At the r²SCAN level, a Ga atom (bonded to 5 O at 1.88 to 1.96 Å) in amorphous InGaZnO4 (defect-free, quenched sample 1) (remark: such values missed their lab check; a learned potential made the glass) shows a C_Q (e²qQ/h) of ⁷¹Ga of 19.7 MHz and an asymmetry parameter of the nuclear quadrupole interaction of 0.32.